{"formula": "wurtzite BeO", "sg": "P6_3mc", "case": "Cl_O", "xc": "hybrid DFT (HSE06)", "remark": "this method missed its lab check", "highest stable charge q [e]": 1, "lowest thermodynamically stable charge state [e]": -1}
{"formula": "zinc-blende InAs", "case": "Cr_i", "xc": "r2SCAN+rVV10 with HSE06 band edges", "remark": "a lower state may be missing; a charge may not be stable; a further charge may be stable; this method missed its lab check", "highest stable charge q [e]": 2}
{"formula": "zinc-blende Ge0.5Si0.5", "sg": "F-43m", "case": "Cd_Ge", "xc": "r2SCAN with HSE06 band edges", "remark": "a charge may not be stable", "highest stable charge q [e]": 0.00, "lowest thermodynamically stable charge state [e]": -2}
{"formula": "α-GeTe", "case": "Ti_Ge", "xc": "DD-RSH-CAM", "remark": "a charge may not be stable; this method missed its lab check", "highest stable charge q [e]": 1, "lowest thermodynamically stable charge state [e]": 0.00}
{"formula": "greenockite (CdS)", "case": "B_S", "xc": "r2SCAN+rVV10 with HSE06 band edges", "remark": "a further charge may be stable", "highest stable charge q [e]": 3, "lowest thermodynamically stable charge state [e]": -1}
{"formula": "tetragonal SnO", "case": "Mo_i", "xc": "DD-RSH-CAM", "remark": "a lower state may be missing; this method missed its lab check", "highest stable charge q [e]": 1, "lowest thermodynamically stable charge state [e]": 0.00}
{"formula": "anatase TiO2", "case": "La_Ti", "xc": "DD-RSH-CAM", "remark": "a further charge may be stable; this method missed its lab check", "highest stable charge q [e]": 3, "lowest thermodynamically stable charge state [e]": -1}
{"formula": "hexagonal La2O3", "sg": "P-3m1", "case": "Sb_La", "xc": "hybrid DFT (HSE06)", "remark": "a further charge may be stable", "highest stable charge q [e]": 2, "lowest thermodynamically stable charge state [e]": 0.00}
{"formula": "rhombohedral Bi2Te3", "sg": "R-3m", "case": "As on Te's site, on the 6c site with 3 Bi + 2 Te neighbours at a mean 3.36 Å", "xc": "r2SCAN+rVV10 with HSE06 band edges", "remark": "this method missed its lab check", "highest stable charge q [e]": 0.00, "lowest thermodynamically stable charge state [e]": -1}
{"formula": "B-Ta2O5", "sg": "C2/c", "case": "Sr_Ta", "xc": "DD-RSH-CAM", "highest stable charge q [e]": 3, "lowest thermodynamically stable charge state [e]": -3}
{"formula": "bixbyite In2O3", "case": "Ru_In, at the 8a Wyckoff position with 6 O nearest neighbours, average distance 2.18 Å", "xc": "DD-RSH-CAM", "remark": "the carriers may be the host's own; a charge may not be stable; a further charge may be stable", "highest stable charge q [e]": 3}
{"formula": "YAG (Al5Y3O12)", "case": "Ni_Al, at the 16a Wyckoff position with 6 O nearest neighbours, average distance 1.92 Å", "xc": "DD-RSH-CAM", "remark": "this method missed its lab check", "highest stable charge q [e]": 1}
{"formula": "cubic ZnSe", "case": "Sb_Zn", "xc": "r2SCAN with HSE06 band edges", "remark": "a further charge may be stable", "highest stable charge q [e]": 2}
{"formula": "β-Si3N4", "case": "Al_i", "xc": "r2SCAN with HSE06 band edges", "remark": "a lower state may be missing; a further charge may be stable", "highest stable charge q [e]": 3}
{"formula": "CuAu-ordered Ga0.5Al0.5As", "case": "Se_As, ordered phase of the alloy", "xc": "hybrid DFT (HSE06)", "remark": "this method missed its lab check", "highest stable charge q [e]": 1, "lowest thermodynamically stable charge state [e]": 0.00}
{"formula": "zinc-blende GaP", "sg": "F-43m", "case": "B_P", "xc": "r2SCAN with HSE06 band edges", "remark": "a further charge may be stable", "highest stable charge q [e]": 0.00, "lowest thermodynamically stable charge state [e]": -2}
{"formula": "cubic AlP", "case": "As_Al", "xc": "r2SCAN with HSE06 band edges", "highest stable charge q [e]": 2, "lowest thermodynamically stable charge state [e]": 0.00}
{"formula": "HfSiO4", "sg": "I4_1/amd", "case": "La_Si", "xc": "DD-RSH-CAM", "remark": "this method missed its lab check", "highest stable charge q [e]": 3, "lowest thermodynamically stable charge state [e]": -1}
{"formula": "wurtzite InN", "case": "Co_In", "xc": "r2SCAN with HSE06 band edges", "remark": "a charge may not be stable; a further charge may be stable; this method missed its lab check", "highest stable charge q [e]": 2}
{"formula": "B3 AlAs", "case": "Sn_Al", "xc": "DD-RSH-CAM", "remark": "a lower state may be missing; a further charge may be stable; this method missed its lab check", "highest stable charge q [e]": 1}
{"formula": "beta-MoSi2", "sg": "P6222", "case": "interstitial Zn", "xc": "r2SCAN with HSE06 band edges", "remark": "a lower state may be missing; a further charge may be stable; this method missed its lab check", "highest stable charge q [e]": 2, "lowest thermodynamically stable charge state [e]": 0.00}
{"formula": "hexagonal BN", "case": "Ti_i", "xc": "hybrid DFT (HSE06)", "remark": "a lower state may be missing; this method missed its lab check", "highest stable charge q [e]": 2, "lowest thermodynamically stable charge state [e]": -1}
{"formula": "hexagonal CdSe", "case": "Mo_i", "xc": "hybrid DFT (HSE06)", "remark": "a lower state may be missing; a further charge may be stable; this method missed its lab check", "highest stable charge q [e]": 3, "lowest thermodynamically stable charge state [e]": 0.00}
{"formula": "ordered Hf0.5Zr0.5O2", "sg": "Cmmm", "case": "S_O, site 4j, neighbors 2 × Hf + 1 × Zr, mean distance 2.10 Å", "xc": "r2SCAN with HSE06 band edges", "remark": "a further charge may be stable", "highest stable charge q [e]": 6, "lowest thermodynamically stable charge state [e]": 0.00}